## Au4 Cd5 Cs2 in Fmmm
r²SCAN results
net spin moment: 0.0 μB/atom